First-principles data

* Sc₂InSe [#194], lead substitutional on indium, 1 out of 8: r2SCAN meta-GGA cell parameter a 3.697 angstrom, lattice parameter c 15.24 angstrom, avg. dopant–NN distance (6 neighbors) 3.067 angstrom, relative change in volume per atom 0.144 %